Computed values

Task: estimate the r²SCAN result for a freestanding 1.12 nm thick membrane with (111) surface orientation, made of AlRu in Pm-3m, no. 221 (ordered array of 6.5 chlorine adatoms per nm² on the upper face of 13 atomic layers ending in aluminum on both sides).
Answer: perpendicular offset Δz of Cl above the highest-lying atom of the film 1.66 Å, minimum distance between adsorbed Cl and its nearest Al neighbor 2.24 Å and minimum distance between adsorbed Cl and its nearest Ru neighbor 2.53 Å

Q: What does r²SCAN give for a freestanding 0.72 nm thick membrane with (100) surface orientation, made of AlNi in Pm-3m, no. 221 (ordered array of 6.1 chlorine adatoms per nm² on the upper face of 5 atomic layers ending in aluminum on both sides)?
A: The perpendicular offset Δz of Cl above the highest-lying atom of the film is 2.15 Å and the minimum distance between adsorbed Cl and its nearest Al neighbor is 2.15 Å.

Task: estimate the r²SCAN result for a freestanding 0.71 nm thick membrane with (111) surface orientation, made of ScAl3 in Pm-3m, no. 221 (3 atomic planes, ordered array of 3.5 Cl adatoms per nm² on the upper surface).
Answer: perpendicular offset Δz of Cl above the highest-lying atom of the film 1.91 Å, minimum distance between adsorbed Cl and its nearest Al neighbor 2.35 Å and minimum distance between adsorbed Cl and its nearest Sc neighbor 2.55 Å

Task: estimate the r²SCAN result for a freestanding 0.68 nm thick membrane with (110) surface orientation, made of Ir in Fm-3m, no. 225 (5 atomic planes, ordered array of 9.5 Cl adatoms per nm² on the upper surface) (remark: magnetic here, unlike the bulk, perhaps spuriously).
Answer: perpendicular offset Δz of Cl above the highest-lying atom of the film 2.25 Å, minimum distance between adsorbed Cl and its nearest Ir neighbor 2.25 Å and shortest distance from adsorbed Cl to Cl 2.72 Å

Q: What does r²SCAN give for a freestanding 0.7 nm thick membrane with (10-10) surface orientation, made of Ru in P63/mmc, no. 194 (6-atomic-layer film, two Ru-terminated surfaces, each with a first interlayer distance of 0.78 Å as cleaved, 8.7 Cl adatoms per nm² in an ordered array on the upper one) (remark: magnetic here, unlike the bulk, perhaps spuriously)?
A: The perpendicular offset Δz of Cl above the highest-lying atom of the film is 1.94 Å, the minimum distance between adsorbed Cl and its nearest Ru neighbor is 2.36 Å and the shortest distance from adsorbed Cl to Cl is 2.71 Å.